First-principles data

amorphous InGaZnO4 of low density (5.24 g/cm³), In atom (with a share of the trapped electrons; neighbours O at 2.08, 2.16 and 2.22 Å; nearest metal In at 2.86 Å; 2.65 Å from the defect) at interstitial H (charge -1; as a hydroxyl; nearest metals Zn at 2.4 Å, In at 2.6 Å, In at 3.0 Å, Ga at 3.2 Å and Ga at 3.2 Å) / DFT-r2SCAN (remark: a learned potential made the glass; metals trap two of the electrons, and in HSE06 such forms are almost never as stable as charge +1; includes a lasting rearrangement of the glass) / increase in s-electron count within the atomic sphere relative to the same atom without the defect: 0.14